polar orthorhombic (Pca21) Hf0.5Zr0.5O2 with Ba on 3.12% of the cation sites and compensating vacancies on 1.56% of the O sites, (001) film at -3% biaxial strain, one quasi-random Zr16Hf15BaO63 cell, single domain, axis 1 the long one and 3 along the polarization as counted from fluorite | r2SCAN (remark: not checked against measurements; functionals disagree widely) | piezoelectric strain coefficient d33,f of a clamped thin film, normal to the film plane -1.11 pm/V